Relaxed structures from a DFT study of the gas-phase oxidative addition NbHCp2 + H2O → NbH2Cp2(OH)

They can include metastable forms and fragments. Learned potentials proposed many of the starting structures.

A free molecule (10 C, 13 H, 1 Nb and 1 O atoms, singlet), relaxed in ωB97X-D3(BJ):
25
pbc="F F F"
Nb 0.232 0.209 -0.214
C -0.661 -2.003 -0.184
H -1.632 -2.211 0.258
C -0.422 -1.677 -1.537
H -1.168 -1.608 -2.325
C 0.993 -1.516 -1.699
H 1.504 -1.26 -2.625
C 1.608 -1.813 -0.458
H 2.669 -1.718 -0.241
C 0.603 -2.072 0.491
H 0.759 -2.299 1.545
C -0.597 0.771 1.986
H -0.305 0.174 2.848
C -1.718 0.526 1.125
H -2.454 -0.266 1.244
C -1.738 1.528 0.129
H -2.495 1.657 -0.641
C -0.609 2.381 0.353
H -0.337 3.249 -0.244
C 0.047 1.933 1.526
H 0.976 2.336 1.923
H -0.75 0.511 -1.568
H 0.76 1.146 -1.587
O 2.143 0.745 0.276
H 2.594 1.277 -0.381
